Computed values

We ran GGA-PBEsol on monoclinic MgHg2ZnSeTe3 in Cm and found that its shear modulus (Hill average) is 15.11 GPa, its Young's modulus (Hill average) is 40.61 GPa, its highest zone-centre vibration of the computed cell is 291.2 cm⁻¹, its energy of mixing from Mg3ZnSeTe3 and Hg3ZnSeTe3 in the Cm structure is 1.511 meV/atom, its Poisson's ratio (Hill average) is 0.344 and its longitudinal speed of sound in a polycrystal is 3.144 km/s.